First-principles data

Task: estimate the PBEsol result for YPt2Al (11-20) (R-3m) (6.5 Å thick).
Answer: work function φ 4.10 eV

Q: What does r²SCAN give for Fe3Co2Ni3 (110) (P4mm) (6.9 Å thick)?
A: The work function φ is 4.47 eV.

Task: estimate the r²SCAN result for the neutral V_{Tl} defect in a sheet of RuTlOCl4 (28-atom host supercell).
Answer: work function φ 6.99 eV

Q: What does PBEsol give for a (110) film of Nb8Mo (about 14 Å thick, with Ti for the outermost Nb)?
A: The work function φ is 4.10 eV.

Task: estimate the r²SCAN result for CaIrGaAl (11-20) (R3m) (17.1 Å thick).
Answer: work function φ 4.09 eV

Task: estimate the PBEsol result for Co7Cu (100) (Imm2) (3.7 Å thick).
Answer: work function φ 4.52 eV

Task: estimate the LDA result for the neutral V_{Se} defect in a sheet of ScSeCl (36-atom host supercell).
Answer: work function φ 4.96 eV

Q: What does HSE06 give for a thin (001)-oriented layer of Ba3Pd3Cu (film thickness ~15 Å, plane indexed on the ordered lattice, Pt replacing the outermost Pd atoms)?
A: The work function φ is 2.31 eV.